Task: estimate the r2SCAN on HSE06 geometries result for the (Ta_Hf–Sr_Hf) defect complex in polar orthorhombic HfO2 in No. 29 (charge 0, spin 1/2, about C1 symmetry, nucleus: Hf with 7 O at 2.01 to 2.31 Å, 2.08 Å from the atom with the most spin) (remark: this charge is never the stable one; the electron may be partly the host's own).
Answer: net spin on the atom (in its Voronoi cell) -0.011 electrons

Q: What does r2SCAN on HSE06 geometries give for a complex of a silicon monovacancy and silicon-site vanadium in 4H-SiC (4H polytype, charge -2, spin 1/2, on the hexagonal site of Si and the quasi-cubic site of Si, about C1 symmetry, nucleus: C with 4 Si at 1.88 to 1.91 Å, 2.93 Å from the atom with the most spin) (remark: the ground state is unsure)?
A: The net spin on the atom (in its Voronoi cell) is 0.049 electrons.